Simulation summary

With r2SCAN meta-GGA, we obtain for NbCoB in Pnma a net magnetic moment μ of 0.12 μB per atom. With r2SCAN meta-GGA, we obtain for AmCe2O6 in P-3m1 a net magnetic moment μ of 0.56 μB per atom. Calculations on S12V7 in C2/m with r2SCAN+rVV10 yield a net magnetic moment μ of 0.00 μB per atom. With r2SCAN meta-GGA, we obtain for Mn2RhS4 in P4122 a net magnetic moment μ of 0.00 μB per atom.